Computed values

Compound & Symmetry & System & Theory & Remark & Result \\
\hline
hexagonal BaTl$_2$ & #194 & r2SCAN structure & r2SCAN + spin-orbit coupling & - & average Fermi velocity 4.80 ×10⁵ m/s \\
interstitial sulfur impurity just beneath the (111) face of rhodium & - & 1.8 S atoms/nm², most stable site up to 2.15 Å deep & RPBE on rescaled rev-vdW-DF2 geometries & the same calculation in rev-vdW-DF2 missed its lab check on pure metals; a host atom moved far off its site & E$_{abs}$ (S reference: H$_2$S(g) − H$_2$(g), exothermic if < 0) 0.43 eV; E$_{rel}$ with respect to S_ads 2.32 eV \\
gaseous ReMe⁺ & - & sextet, cation of: methylrhenium & r2SCAN-D4//ωB97X-D3(BJ) & - & relative electronic energy of the doublet (sextet = 0) 0.37 eV \\
Si & - & pair made of a substitutional Pt dopant and the H interstitial, net spin 1 μB at charge 0 and 0 μB at charge -1 & HISS & the spin is unsure; such values missed their lab check & E$_{em}$^vert (e⁻ capture, initial q = 0) 0.42 eV; vertical photoionization energy for electron emission from charge state -1 0.74 eV; vertical photoluminescence energy for hole capture at charge -1 0.68 eV; vertical photoionization energy for hole emission from charge state 0 1.01 eV \\